Simulation summary

Crystal; Case; Theory; Remark; Reacting Ta-N distance at the transition state [Å]; Reacting Ta-Cl distance at the transition state [Å]; Reacting Cl-W distance at the transition state [Å]; Reacting N-W distance at the transition state [Å]
bare W(110) surface; "reaction [C6H6N]* + TaCl5 → Cl* + [C6H6N]TaCl4* at a full inhibitor layer of aniline (bound by aniline → C6H6N* + ½ H2; 2.7 per nm²), 1.48 nm² of surface per supercell"; r2SCAN+rVV10; an unconfirmed saddle; 3.61; 2.96; 3.52; 2.34